First-principles data

TiTaAuC (R3m) by r2SCAN → reflectivity at 450 nm 50 %, reflectivity at 550 nm 49 %, reflectivity at 633 nm 57 %, reflectivity at 650 nm 57 %
rhombohedral Pd3SbO8 (R-3m) by r2SCAN → density of states at the Fermi level with spin-orbit coupling 0.29 per eV per atom
hexagonal HfCuGe (P6_3/mmc) by r2SCAN → avg. Bader charge (Hf) 1.54 e, avg. Bader charge (Cu) -0.52 e, avg. Bader charge (Ge) -1.02 e
triclinic Ni(PF6)2 (P-1) by r2SCAN+U+rVV10 → conduction-band effective mass 15.00 m0
monoclinic YZrNi2 (P2_1/m) by r2SCAN → single-crystal elastic constant C44 34.5 GPa, single-crystal elastic constant C55 21.1 GPa, single-crystal elastic constant C66 45.2 GPa, single-crystal elastic constant C15 4.1 GPa, single-crystal elastic constant C25 6.6 GPa, single-crystal elastic constant C35 -4.0 GPa
BaCd2Ge2 (I4/mmm) by r2SCAN → lightness in the CIE L*a*b* color space 76, a* value -1, CIE b* 0.00, CIELAB chroma 1
HfTi2Ta (P4/mmm) by r2SCAN → interband part of Im ε(ω) at a photon energy of 3 eV 14, interband part of Im ε(ω) at a photon energy of 5 eV 11
orthorhombic MnNiPd3 (Cmcm) by r2SCAN → Mn-site Vzz -1.01 ×10²¹ V/m², ηQ(Mn) 0.42, Mn quadrupolar coupling magnitude 8.04 MHz, frequency of the uppermost Mn NQR line 2.34 MHz, Ni-site Vzz 5.71 ×10²¹ V/m², ηQ(Ni) 0.29